DFT results

- Ti3MoRu2 (P4/mmm): GAM average volume per atom 15.0 Å³/atom
- Hf2S3Te (P3m1), on the lattice of Pt2S3Te: HSE06+D3(BJ) (remark: doubtful: it relaxed to a cell whose proportions differ from the given one's by over 8%) D(E) averaged from about 0.2 eV below to about 0.2 eV above E<sub>F</sub> 0.156 states/eV per atom
- HfSnPtSe6 (R3): r2SCAN+D3(BJ) E<sub>form</sub> -0.75 eV per atom
- orthorhombic SrPdNiAl<sub>5</sub> (#44): HSE06 calculated band-gap energy 0.00 eV
- tetragonal Co<sub>4</sub>Cu<sub>3</sub> (#139): r2SCAN+SOC net magnetic moment μ 1.03 μB per atom
- orthorhombic W<sub>2</sub>CoPt (#47): r2SCAN-L D(E) averaged from about 0.2 eV below to about 0.2 eV above E<sub>F</sub> 0.611 states/eV per atom, average v<sub>F</sub> 4.014 10⁵ m/s, spin polarization ratio near the Fermi energy 24.55 %, maximum atom-resolved spin moment 0.808 μ_B
- VRuCoIn (P4mm): r²SCAN net magnetic moment μ 0.30 μB per atom
- rhombohedral HgCdSTe (#160), (0001)-plane biaxial strain: +2%, cell clamped out of plane: LDA calculated band-gap energy 0.00 eV
- triclinic C<sub>16</sub>H<sub>4</sub>F<sub>6</sub>P<sub>2</sub>O<sub>2</sub> (#2): r2SCAN+D3(BJ) (remark: doubtful: two programs disagree under rVV10) reciprocal of the direction-averaged inverse hole effective mass 2.470 m_0
- tetragonal TiGeO<sub>4</sub> (#82), -0.75% (001) biaxial strain: r²SCAN average electron effective mass 1.88 m_0
- monoclinic Fe<sub>2</sub>Co<sub>2</sub>Al<sub>7</sub> (#12): r²SCAN net magnetic moment μ 0.45 μB per atom
- trigonal BaVSbO<sub>6</sub> (#149), at the lattice parameters of BaTaSbO<sub>6</sub>: PBEsol median optical transition energy 5.547 eV
- monoclinic Sc<sub>3</sub>Au<sub>2</sub>Zn<sub>2</sub>Sn<sub>2</sub> (#8): r²SCAN D(E) averaged from about 0.2 eV below to about 0.2 eV above E<sub>F</sub> 0.503 states/eV per atom, VRH shear modulus G 42.88 GPa, Young's modulus E in the Hill approximation 111.3 GPa, Poisson's ratio ν<sub>H</sub> in the Hill approximation 0.298, longitudinal wave velocity of the polycrystalline aggregate 4.212 km/s, transverse sound velocity v<sub>t</sub> of the polycrystalline aggregate 2.258 km/s
- tetragonal Ti<sub>2</sub>NbCu<sub>6</sub>Al<sub>3</sub> (#123), -0.5% (001) biaxial strain: HSE06 calculated band-gap energy 0.00 eV
- C18H8O4 (P21/c): rVV10 average volume per atom 9.8 Å³/atom
- MnCo2Ni5 (Cmmm): PBEsol E<sub>form</sub> 0.00 eV per atom
- MnSeSN3Cl2 (P-1): PBEsol+DMFT max. long-lived d moment (PM state) 2.329 μ_B, highest instantaneous on-site magnetic moment of the d electrons 2.708 μ_B
- Hg2SeTe (R3m): Stillinger-Weber (force field) elastic constant C<sub>44</sub> 14.58 GPa, Poisson's ratio ν<sub>H</sub> in the Hill approximation 0.345, longitudinal wave velocity of the polycrystalline aggregate 2.877 km/s, transverse sound velocity v<sub>t</sub> of the polycrystalline aggregate 1.400 km/s, elastic Debye temperature θ<sub>D</sub> 149.3 K
- orthorhombic Co<sub>3</sub>Cu<sub>3</sub>Sn<sub>2</sub> (#47), uniaxial strain ∥ [010]: -1%: PBEsol average volume per atom 12.8 Å³/atom
- triclinic BaSbH (#1): PBEsol d<sub>max</sub> from Sb to its first coordination shell 2.930 Å
- monoclinic Mg<sub>2</sub>CdZnS<sub>4</sub> (#8): PBEsol average electron effective mass 0.19 m_0
- trigonal TlMgSbBr<sub>6</sub> (#163): WC (remark: doubtful: it includes the strain energy of another functional's geometry) E − E(P312 ordering) 0.016 meV per atom
- rhombohedral Ca<sub>3</sub>SO<sub>6</sub> (#148), at the lattice parameters of Ca<sub>3</sub>SeO<sub>6</sub>: HSE06 calculated lowest direct bandgap 5.566 eV, reciprocal of the direction-averaged inverse hole effective mass 2.542 m_0
- orthorhombic CuHSe (#40): optB88-vdW E<sub>form</sub> 0.04 eV per atom